Simulation summary

Within PET-OMAD-S (machine-learned potential), tetragonal Mg3PbSe4 (I-42m) (remark: without LO-TO splitting) is found to have a highest phonon wavenumber at q = 0 (without LO–TO splitting) of 287 cm^-1.

Within DFT-r2SCAN, L12 Ni3Pd (Pm-3m) is found to have a volume of 11.7 Å^3/atom.

monoclinic Ge2MoSi2Ti (C2) was studied in DFT (LDA), where its electronic density of states near the Fermi level (within about 0.2 eV) equals 0.413 states/eV per atom.

Within DFT-PBEsol, cubic AgCu (Fd-3m) (remark: doubtful) is found to have an electronic density of states near the Fermi level (within about 0.2 eV) of 0.314 states/eV per atom.

monoclinic Br4Cl2GeRb2 (C2/m) was studied in HISS, where its computed band gap E_g equals 2.43 eV.

cubic CuNi7 (Fm-3m) (using the Pd7Cu cell parameters) was studied in EAM (force field), where its lowest ω_opt(Γ) (< 0 if imaginary) equals 35.53 cm^-1.

trigonal Al2NP (P3m1) (-0.5% equibiaxial strain in (0001)) was studied in r2SCAN+D3(BJ), where its computed smallest valence-to-conduction band gap at the same k-point equals 0.194 eV.

Within PET-OMAD-S (machine-learned potential), tetragonal AuRu2Y3 (P4/mmm) (-1.5% [100] uniaxial strain) is found to have a volume of 19.9 Å^3/atom.

Within DFT-PBEsol, cubic NiP2 (Pa-3) is found to have a G_Hill of 104.8 GPa, a VRH-averaged elastic modulus E of 259.6 GPa, a single-crystal elastic constant C11 of 379.9 GPa, a single-crystal elastic constant C12 of 58.06 GPa, a single-crystal elastic constant C44 of 78.15 GPa and a Hill-averaged Poisson ratio of 0.238.

Within MACE-MPA-0 (machine-learned potential), Ti4BO (P2/m) is found to have a volume of 13.1 Å^3/atom.

Within DFT-HSE06, tetragonal Al4Ni3Ru (P4/mmm) is found to have an electronic density of states near the Fermi level (within about 0.2 eV) of 0.232 states/eV per atom, a G_Hill of 109.0 GPa, a VRH-averaged elastic modulus E of 272.4 GPa, a single-crystal elastic constant C11 of 289.6 GPa, a single-crystal elastic constant C12 of 145.7 GPa and a single-crystal elastic constant C13 of 103.4 GPa.

TlSe-type In0.5Ga0.5Te (I4/mcm) (external pressure of 4 GPa) was studied in MACE-MPA-0 (machine-learned potential), where its volume equals 27.7 Å^3/atom.

Within DFT-HSE06, SiC (Pnnm) is found to have a computed smallest valence-to-conduction band gap at the same k-point of 2.846 eV. Experiment gives SiC (cubic, F-43m) a smallest direct gap of 6.0 eV (300 K).

Within PET-OMAD-S (machine-learned potential), trigonal Hf2N5Nb2V (P3m1) (remark: without LO-TO splitting) is found to have a highest phonon wavenumber at q = 0 (without LO–TO splitting) of 618 cm^-1.

monoclinic CdSSeTe4Zn5 (Cm) was studied in Stillinger-Weber (force field), where its transverse elastic wave velocity in the polycrystal equals 2.230 km s⁻¹ and its Debye temperature from elastic wave velocities equals 248.7 K.

Within B1WC, tetragonal ordered Cd0.25Hg0.5Zn0.25Te (P-4m2) (+2% equibiaxial strain in (110)) is found to have a computed smallest valence-to-conduction band gap at the same k-point of 0.529 eV.